{"formula": "[Co(NH2OH)(H2O)5]²⁺(aq)", "case": "octahedral, quartet, ligand bound by 1 O on N, protonated at amine N; ligand, in any protonation state: hydroxylamine", "xc": "B3LYP-D4/C-PCM with no outer waters", "bond length from Co to the ligand's O on N [Å]": 2.001, "min. Co–water bond length [angstrom]": 2.122, "length of the longest cobalt–water bond [angstrom]": 2.163}